Computed values

vacant O site near the boundary between non-crystalline SiO2 and non-crystalline InGaZnO4, 3.2 Å into the amorphous SiO2 from interface 1, at a site bonded to 2 Si; TASK (remark: one site in one model; shallow levels aren't counted; includes a wider rearrangement of the stack); stable charge with the Fermi level at the VBM of amorphous InGaZnO4: 2 e; stable charge with the Fermi level at the CBM of amorphous InGaZnO4: 0.00 e
an O vacancy with added SH near the interface of amorphous Al2O3 on amorphous InGaZnO4, 0.2 Å into the amorphous InGaZnO4 from interface 1; r2SCAN (remark: one site in one model; shallow levels aren't counted; the passivant doesn't stay bonded at the defect); stable charge with the Fermi level at the VBM of amorphous InGaZnO4: 3 e; stable charge with the Fermi level at the CBM of amorphous InGaZnO4: 1 e
O vacancy with 2 added F atoms near the amorphous HfO2/amorphous InGaZnO4 interface, 0.0 Å into the amorphous HfO2 from interface 1; r2SCAN (remark: one site in one model; shallow levels aren't counted; includes a wider rearrangement of the stack); stable charge with the Fermi level at the VBM of amorphous InGaZnO4: 2 e; stable charge with the Fermi level at the CBM of amorphous InGaZnO4: 0.00 e